First-principles data

formula & system & functional & isotropic hyperfine interaction with the oxygen-17 nucleus [MHz] & uniaxial hyperfine constant b of the oxygen-17 nucleus (A∥ = a + 2b) [MHz] & ¹⁷O C$_{Q}$ [MHz] & Voronoi spin population of the atom [electrons] \\
\hline
monoclinic HfO$_{2}$ & Tc substituting for Hf, charge +1, spin 1, about C1 symmetry, nucleus: O with 1 Tc at 2.13 Å, 3 Hf at 2.19 to 2.27 Å and 2 O at 2.42 to 2.44 Å, 2.13 Å from the atom with the most spin & PBEsol on HSE06 geometries & 0.86 & 2.43 & -3.94 & 0.012 \\